Calculated properties

GGA-PBE predicts that TiPtSi in #216 (-2.4% biaxial strain parallel to (001), zero out-of-plane strain) has a lowest zone-center optical phonon frequency (negative if imaginary) of 270.4 cm⁻¹, a mean high-frequency relative permittivity of 17.73 and a directionally averaged long-wavelength refractive index of 4.210.

GGA-PBEsol predicts that ordered Ge0.25Si0.75O2 in #12 (biaxial ε∥ = -1.6%, (001) plane) has a lowest zone-center optical phonon frequency (negative if imaginary) of 201.1 cm⁻¹.